[transition-state theory on r²SCAN+rVV10] clean Ru(0001), reaction AlH3(NMe3) → AlH2(NMe3)* + H* (AlH3(NMe3) = trihydrido(trimethylamine)aluminium) at a full inhibitor layer of butanethiol (bound by BuSH → C4H9S* + ½ H2; 5.7 per nm²), less one molecule per cell,, 1.57 nm² surface unit cell, gas-phase pressure of 10 Pa (remark: not checked against measurements; from a constrained structure, not a true saddle; other bonds change too; the top may be a constrained point on the way into the layer; with estimated vibrations): log10 of the site-normalized net reaction rate in s⁻¹ at 150 °C, with competing channels neglected = -1.9, log10 of the site-normalized net reaction rate in s⁻¹ at 250 °C, with competing channels neglected = -1.6, log10 of the site-normalized net reaction rate in s⁻¹ at 350 °C, with competing channels neglected = -1.4
[transition-state theory on rev-vdW-DF2//r²SCAN+rVV10] bare W(110), reaction [C4H9S]* + Mo(C6H6)2 → [C4H9S]Mo(C6H6)* + C6H6 at a full inhibitor layer of butanethiol (bound by BuSH → C4H9S* + ½ H2; 6.1 per nm²), 1.48 nm² cell, gas at 10 Pa (remark: not checked against measurements; from a constrained structure, not a true saddle; with estimated vibrations): lg(k/s⁻¹) for the reaction starting from the adsorbed state, 250 °C = -77.1